Simulation summary

Task: estimate the r²SCAN+rVV10 result for the titanium zirconium tantalum selenide TiZrTaSe$_{6}$ (space group P3m1) (+3% (0001) biaxial strain).
Answer: density of states within about 0.2 eV of the Fermi energy 0.412 states/eV per atom, strain energy per atom 18.13 meV per atom and average in-plane stress (tensile positive) 3.998 GPa

Q: What does r²SCAN give for TlRbSn2O3 (space group R-3m)?
A: The hole effective mass (harmonic mean over directions) is 0.289 m0 and the median optical transition energy E$_{med}$ is 4.326 eV.

Task: estimate the TASK result for PbBeZnSe3 (space group P3m1).
Answer: computed E$_{g}$ 1.03 eV

Task: estimate the HSE result for PuAl$_{3}$ intermetallic (space group Pm-3m) (remark: not the ground state).
Answer: mean atomic volume 19.2 Å³ per atom